{"compound": "tetragonal Rh8CuNi", "space_group": "No. 123", "system": "at 4 GPa", "method": "r2SCAN", "unit-cell edge length a [Å]": 2.676, "unit-cell parameter c [Å]": 18.27, "ρ [g/cm3]": 12.00, "mean NN distance [Å]": 2.610, "minimum first-shell distance around Rh [Å]": 2.543, "first-shell Rh bond distance (max.) [Å]": 2.681}
{"compound": "orthorhombic NOCl", "space_group": "No. 62", "method": "DSH", "theoretical band gap [eV]": 3.18}
{"compound": "monoclinic CaCdNb4O12", "space_group": "No. 12", "system": "-1.5% [010] uniaxial strain, lateral dimensions fixed", "method": "r2SCAN", "theoretical band gap [eV]": 3.72}
{"compound": "orthorhombic Sn3GeO8", "space_group": "No. 47", "system": "ε_biax = +1% in the (010) plane, all other strains zero", "method": "PBEsol", "CBM effective mass [m0]": 0.16}
{"compound": "monoclinic Cu4Ni2SiGeO10", "space_group": "No. 8", "method": "r2SCAN", "minimum first-shell distance around Ni [Å]": 2.016, "first-shell Ni bond distance (max.) [Å]": 2.173}
{"compound": "monoclinic K2PdHg2Cl8", "space_group": "No. 12", "method": "PBEsol", "heat of formation [eV/atom]": -1.06}
{"compound": "cubic Co3Ga", "space_group": "No. 221", "system": "ε_biax = +2% in the (001) plane, all other strains zero", "method": "WC", "DOS within ~0.2 eV of EF [states/eV per atom]": 1.652, "mean magnitude of the group velocity on the Fermi surface [10⁵ m/s]": 1.422, "spin polarization around the Fermi energy [%]": -86.70, "maximum site-projected spin moment [Bohr magnetons]": 1.407, "magnetocrystalline anisotropy K per atom (K > 0 for an easy axis) [meV atom⁻¹]": 0.000, "magneto-crystalline anisotropy energy (MAE) per volume (positive values favour an easy axis) [MJ/m³]": -0.006}
{"compound": "rhombohedral V2WFe2", "space_group": "No. 166", "method": "PBEsol+DMFT", "highest long-lived on-site d-electron moment in the paramagnetic (PM) phase [Bohr magnetons]": 1.114, "maximum short-time (τ = 0) d-shell moment [Bohr magnetons]": 2.082, "effective mass enhancement": 2.201}
{"compound": "chalcostibite CuSbS2", "space_group": "Pnma", "system": "at 3 GPa", "method": "GLLB-SC", "theoretical lowest direct band-gap energy E_dir [eV]": 2.191, "expt.": "CuSbS2 (Pnma) at ambient pressure: smallest direct gap 1.6 eV (300 K, optical absorption)"}
{"compound": "hexagonal Y3MnAl3Si2", "space_group": "No. 189", "method": "PBEsol", "volume [Å³ per atom]": 18.7}
{"compound": "orthorhombic C4H6I2N2Zn", "space_group": "No. 63", "system": "at 4 GPa", "method": "DD-PBE0+SOC", "theoretical lowest direct band-gap energy E_dir [eV]": 5.612}
{"compound": "tetragonal Mg2GdAg", "space_group": "No. 139", "method": "HSEsol", "theoretical band gap [eV]": 0.00}
{"compound": "cubic TiRuFeGe", "space_group": "No. 216", "method": "r2SCAN", "heat of formation [eV/atom]": -0.50}
{"compound": "VIr4Pd3", "space_group": "I4/mmm", "system": "on the lattice of VIr4Ni3", "method": "BLYP", "DOS within ~0.2 eV of EF [states/eV per atom]": 0.784}
{"compound": "HfPd2Cu", "space_group": "I4/mmm", "method": "PET-MAD-S 1.6 (machine-learned potential)", "heat of formation [eV/atom]": -0.65}
{"compound": "rhombohedral CsOsF6", "space_group": "No. 166", "method": "evGW@r2SCAN", "theoretical band gap [eV]": 6.97}